Cu3 Nb2 O8 (P-1) by r2SCAN meta-GGA => ρ 5.59 g/cm³, energy relative to the most stable decomposition products 23 meV/atom, cohesion energy 5.52 eV per atom